Calculated properties

We ran BEEF-vdW on tin on the indium site (next to 3 Cu, 3 In and 8 Ni) in In<sub>4</sub>Cu<sub>3</sub>Ni<sub>5</sub> (P3m1) (1 in 12) (remark: doubtful: it includes the strain energy of another functional's geometry) and found that its substitution energy E<sub>sub</sub> is -0.13 eV.
We ran DFT-PBEsol on MnCrFe4Pt2Pd4 (P-1) and found that its average distance from Cr to its 12 nearest neighbors is 2.688 Å.
We ran DFT-HSE06 on SnGaAg<sub>2</sub>Ba (P4/nmm) and found that its heat of formation is -0.34 eV atom⁻¹.
When the (001) surface of W6Mo (Fmmm) (15.6 Å film) is calculated with DFT-r2SCAN, the calculated E<sub>gap</sub> is 0.00 eV.
We ran SOGGA on eta-Sn<sub>4</sub>Au(010) surface (Ccce) (17.6 Å film) (remark: doubtful) and found that its average DOS within approximately ±0.2 eV of the Fermi level is 0.511 states/eV per atom.
When FrHClBr (Pm) is calculated with DFT-HSE06, the calculated widest band gap in the vicinity of the Fermi level is 5.454 eV and the calculated energy gap between occupied and unoccupied states is 5.454 eV.
We ran DFT-PBEsol on the (100) surface of Ni7As2Te (I4/mmm) (7.6 Å film) and found that its surface energy γ is 0.92 J/m^2.
When CoHfSi (I4/mmm) is calculated with DFT-HSE06 (remark: doubtful: it includes the strain energy of another functional's geometry), the heat of formation is -0.65 eV atom⁻¹.
When a neutral arsenic-on-phosphorus antisite in ordered ScP<sub>0.5</sub>As<sub>0.5</sub> (P4/mmm) (32-atom cell, from the pure elements) is calculated with MACE-MPA-0 (machine-learned potential), the E<sub>form</sub> is 0.21 eV.
We ran r2SCAN-L on Zn<sub>2</sub>MgSSe<sub>2</sub>(100) surface (I-4m2) (7.9 Å film) and found that its EA is 3.51 eV.
When ordered Si<sub>0.25</sub>Ge<sub>0.75</sub> (I-42d) is calculated with DFT-r2SCAN, the volume is 22.0 Å³ per atom.
We ran DFT-r2SCAN on ordered Cs<sub>0.2</sub>Rb<sub>0.8</sub>Br(100) surface (Immm) (9.8 Å film) and found that its surface energy γ is 0.22 J/m^2.